wurtzite GaN, Pb<sub>Ga</sub> center, charge 0, spin 1/2, about C3v symmetry, nucleus: Ga with 4 N at 1.93 to 1.96 Å, 5.26 Å from the atom with the most spin, mean of 3 alike by DD-PBE0 on HSE06 geometries (remark: the isotropic part lacks core polarization) => isotropic ⁶⁹Ga hyperfine coupling a -14.4 MHz, axial ⁶⁹Ga hyperfine coupling b (A∥ = a + 2b) 1.85 MHz